Simulation summary

At the GGA-PBEsol level, a thin (111)-oriented layer of Ni (≈14 Å thick, Ni → Fe substitution at the outermost Ni sites) shows a total magnetic moment per atom of 1.1 μB per atom.